{"formula": "Au2 Bi1 Cs4 P1", "sg": "Amm2, #38", "xc": "r²SCAN+D3(BJ)-ATM", "computed band gap [eV]": 1.24}
{"formula": "Cr2 Nb1 Si1", "sg": "Ama2, #40", "xc": "DFT-r2SCAN", "computed band gap [eV]": 0.00}
{"formula": "Ba3 In2 O9 W1", "sg": "P3̄m1, #164", "xc": "HISS+SOC", "computed band gap [eV]": 4.38}
{"formula": "LuAlO3", "sg": "R-3c", "xc": "TASK", "computed band gap [eV]": 7.18}
{"formula": "BS", "sg": "R3m", "xc": "DFT-HSE06", "computed band gap [eV]": 2.97, "lab value": "BS (rhombohedral (r-BS), R-3m): optical gap 3.1 eV (powder, absorption onset at 400 nm, p-type, UV-vis absorption)"}
{"formula": "ordered In₀.₇₅Al₀.₂₅P₀.₅As₀.₅", "sg": "Pmm2, #25", "xc": "SOGGA", "computed band gap [eV]": 0.57}
{"formula": "Sn1 Ti2", "sg": "I4/mmm, #139", "case": "shear strain of +1.2% between the [001] and [100] directions", "xc": "WC", "computed band gap [eV]": 0.00}
{"formula": "Ni1 Pd2 Sn1", "sg": "P4/mmm, #123", "xc": "SCAN", "computed band gap [eV]": 0.00}